{"compound": "amorphous InGaZnO₄", "system": "O atom (bonded to 3 In and 1 Ga; 3.92 Å from the defect) at interstitial H (charge +1; as a hydroxyl; nearest metals Zn at 2.3 Å, Ga at 2.5 Å, Zn at 2.6 Å, Ga at 2.7 Å and Zn at 3.4 Å)", "method": "HSE06 on r2SCAN geometries", "remark": "such values missed their lab check; a learned potential made the glass", "quadrupole coupling C_Q of ¹⁷O [MHz]": 3.68}